Task: estimate the r2SCAN meta-GGA result for Al substituting for Si in NiSi [Pmmn] (6.25% Al).
Answer: electronic density of states near the Fermi level (within about 0.4 eV) 0.232 states/eV per atom

Task: estimate the DFT-LDA result for the Au2 La3 Si4 (001) surface [C2/m] (slab thickness = 8.3 Å).
Answer: electronic density of states near the Fermi level (within about 0.2 eV) 0.677 states/eV per atom

Q: What does DFT (PBEsol) give for N at the O position (site 2 of 5) in GSO (Gd2SiO5) (1 of 20 replaced) (remark: doubtful)?
A: The a is 9.125 Å, the lattice parameter b is 7.012 Å, the c is 6.711 Å, the average bond length at the dopant site (4 nearest neighbors) is 2.315 Å and the relative change in mean atomic volume is 0.287 %.

Task: estimate the DFT (PBEsol) result for the O3 Sc1 Y1 (10-11) surface [R-3] (slab thickness = 18.2 Å).
Answer: electron affinity χ 1.4 eV

Q: What does DFT (PBEsol) give for the neutral Cu vacancy (next to 8 Cu, 2 Pd and 2 Pt) in Cu6 Pd1 Pt1 [P4/mmm] (supercell size: 32 atoms)?
A: The electronic density of states near the Fermi level (within about 0.4 eV) is 0.455 states/eV per atom.

Q: What does DFT (PBEsol) give for In2GaTe2Se [I4mm] (remark: without LO-TO splitting)?
A: The highest-frequency Γ mode without LO–TO splitting is 134 cm-1.

Task: estimate the HSE06 hybrid DFT result for the K1 Li2 Sb1 Se4 (100) surface [I-42m] (slab thickness = 7.0 Å).
Answer: electron affinity χ 3.6 eV

Q: What does DFT (PBEsol) give for ordered Sn0.5Si0.5O2 [I41md]?
A: The polycrystalline shear wave velocity is 4.054 km/s and the ΘD (elastic) is 625.5 K.